Sc3Ni3Zn (space group Cmcm) / r2SCAN / unscreened plasma energy of free electrons: 3.42 eV / least unscreened plasma energy over polarisations: 2.23 eV / lowest plasmon: 13.56 eV / plasmonic quality −ε1/ε2 at 633 nm: 0.08 / sunlight absorbed by an opaque piece: 40 % / daylight through a 10 nm film: 25 %
Ca2Sc2Si2O (space group I4/mmm) / r2SCAN / quadrupole coupling size (O): 0.356 MHz / highest NQR line (O): 0.107 MHz